With r²SCAN, we obtain for CdMg2S3 (space group Fdd2) a Mg root mean square displacement (1D RMSD) at 0 K of 0.060 angstrom, a Cd root mean square displacement (1D RMSD) at 0 K of 0.046 angstrom and a S root mean square displacement (1D RMSD) at 0 K of 0.054 angstrom.

Calculations on CrGa2SbO8 (space group Cmmm) (temp. 300 K) with r²SCAN+U yield a median mean free path of heat carriers of 26 nm, a median vg of heat-carrying phonons of 3.9 km/s and a κ-weighted median phonon relaxation time of 5.3 ps.